Compound & Space group & Case & Theory & Result \\
\hline
rhombohedral CdPb₆STe₆ & R3m, #160 & (0001)-plane biaxial strain: +0.5% & r²SCAN & lattice constant a 4.542 Å; unit-cell parameter c 76.96 Å; ρ_calc 7.802 g/cm3; average nearest-neighbour interatomic distance 3.171 Å; distance from cadmium to the closest atom in its first coordination shell 3.089 Å; longest Cd bond length in the first coordination shell 3.093 Å \\
tetragonal Mn₂HgCdS₄ & I4̄2m, #121 & - & r²SCAN & maximum spin magnetic moment on a single atom 4.410 Bohr magnetons \\
rock-salt beryllium oxide & - & - & revTPSS & harmonic mean of the directional hole effective masses 0.958 m_0 \\
tetragonal IrV₇ & I4/mmm, #139 & - & MACE-MPA-0 (machine-learned potential) & volume per atom 13.5 Å³ per atom \\
monoclinic Ti₂CoS₄ & C2/m, #12 & - & BEEF-vdW & mean density of states in a window of roughly ±0.2 eV centred on EF 0.647 states/eV per atom \\
rhombohedral WY₆S₁₂ & R3̄, #148 & ε_biax = -2.4% in the (0001) plane, all other strains zero & HSE06 & average nearest-neighbour interatomic distance 2.513 Å; distance from yttrium to the closest atom in its first coordination shell 2.600 Å; longest Y bond length in the first coordination shell 2.976 Å \\
monoclinic In₂Pd₃Co & Cm, #8 & - & HSE06 & calculated E_gap 0.00 eV \\
Rh8CuNi & P4/mmm & at 4 GPa & PBEsol & optical reflectivity at a wavelength of 589 nm 80.45 %; refractive index at 589 nm 2.113; imaginary refractive index (589 nm) 5.792; refractive index at 193 nm 0.777; imaginary refractive index (193 nm) 2.053 \\